Calculated properties

At the PET-MAD-S 1.6 (machine-learned potential) level, Sn₂Ge₃C [Cm, No. 8] shows a bulk modulus of 67 GPa. At the PBEsol+DMFT level, the As_P defect in MgCrP₂O₇ [C2, No. 5] (As doping level: 25%) shows a largest lasting moment of a d shell in the paramagnet of 3.926 μB and a largest instantaneous moment of a d shell of 3.965 μB. At the PBEsol level, Mn4CoPt3 [Pmmm] shows a density of states within about 0.4 eV of the Fermi level of 0.599 states/eV per atom, a spin polarisation near the Fermi level of 20.56 % and a largest spin moment on one atom of 3.666 μB. At the PBEsol level, the neutral Hg_Cd defect (site 2 of 5) in Cd₅HgS₃Se₃ [Cm, No. 8] (36-atom host supercell, chemical potentials taken from the elemental phases) shows a formation energy of 0.9 eV. At the PBEsol+SOC level, the Zr_In defect in chalcopyrite silver indium sulfide (Zr doping level: 25%) (remark: doubtful: the moment doesn't fit the electron count, so bands are partly filled on this k-mesh) shows a net spin moment of the cell of 0.624 μB, a largest spin moment on one atom of 0.285 μB and a largest orbital moment on one atom, in size of 0.025 μB. At the BEEF-vdW level, the (0001) surface plane of MgAg₃ [P6₃/mmc, No. 194] (7.1 Å slab) (remark: doubtful: it includes the strain energy of another functional's geometry) shows a surface energy of 0.7 J/m². At the LDA level, a neutral Ga vacancy (next to 1 P and 3 Sb) in In2Ga2PSb3 [P3m1] (32-atom cell, from the pure elements) (remark: doubtful: it includes the strain energy of another functional's geometry) shows a formation energy of 2.5 eV. According to r2SCAN, ordered Hg₀.₂₅Zn₀.₇₅Te [Pmm2, No. 25] has a volume of 30 Å³ per atom. According to rVV10, the Cl_Se defect (site 2 of 4) in Hf₂ZrSnSe₈ [P2/m, No. 10] (substituted fraction x = 1/16) has a density of states within about 0.4 eV of the Fermi level of 0.158 states/eV per atom. At the PET-OMat-S (machine-learned potential) level, the (1 1 0) surface plane of Ca₃Pd₄Bi₂ [C2/m, No. 12] (8.4 Å slab) shows a surface energy of 0.7 J/m². At the rMS-RPBEl level, Y₂Pt₄Ga₃Si [C222, No. 21] shows a density of states within about 0.4 eV of the Fermi level of 0.417 states/eV per atom. At the r2SCAN level, the neutral Hf_Fe defect in HfFe₄Ge₂ [P4₂/mnm, No. 136] (28-atom host supercell, chemical potentials taken from the elemental phases) shows a formation energy of 0.2 eV.